DFT results

r2SCAN run on AuTi₅N₄ (R3̄m) finished: resistivity × MFP, worst axis = 23.6 ×10⁻¹⁶ Ω m²
r2SCAN run on RuPd₂Pt (P4mm) finished: resistivity × MFP, worst axis = 10.2 ×10⁻¹⁶ Ω m²
r2SCAN run on Sr₂Cu₄Al₅ (Fmmm) finished: resistivity × MFP, worst axis = 17.4 ×10⁻¹⁶ Ω m²
r2SCAN run on MgRuSi (Fmmm) finished: resistivity × MFP, worst axis = 162 ×10⁻¹⁶ Ω m²
r2SCAN run on AgAu₆In (Amm2) finished: resistivity × MFP, worst axis = 11.0 ×10⁻¹⁶ Ω m²
r2SCAN run on Zr3CP (Cmcm) finished: resistivity × MFP, worst axis = 27.9 ×10⁻¹⁶ Ω m²
r2SCAN run on RuPt (P4/nmm) finished: resistivity × MFP, worst axis = 10.4 ×10⁻¹⁶ Ω m²
r2SCAN run on ZrAg₅ (C2/m) finished: resistivity × MFP, worst axis = 19.2 ×10⁻¹⁶ Ω m²
r2SCAN run on BaAu2GaSn (P4/nmm) finished: resistivity × MFP, worst axis = 27.5 ×10⁻¹⁶ Ω m²
r²SCAN+rVV10 run on Y8As4Se3 (C2/m) finished: resistivity × MFP, worst axis = 29.7 ×10⁻¹⁶ Ω m²
r2SCAN run on LaNiIrSn₂ (P4/nmm) finished: resistivity × MFP, worst axis = 30.5 ×10⁻¹⁶ Ω m²
r2SCAN run on Mg₂Au₆Ga (P4₂/mnm) finished: resistivity × MFP, worst axis = 17.8 ×10⁻¹⁶ Ω m²
r2SCAN run on Rh₃AuAl₄ (P4/mmm) finished: resistivity × MFP, worst axis = 16.6 ×10⁻¹⁶ Ω m²
r2SCAN run on Mg₃RhAl₃Ge₂ (P6̄2m) finished: resistivity × MFP, worst axis = 13.3 ×10⁻¹⁶ Ω m²
r2SCAN run on Sr2GeSi (P21/m) finished: resistivity × MFP, worst axis = 90.0 ×10⁻¹⁶ Ω m²
r2SCAN run on Zr₄Ti₃ (P6₃/m) finished: resistivity × MFP, worst axis = 30.6 ×10⁻¹⁶ Ω m²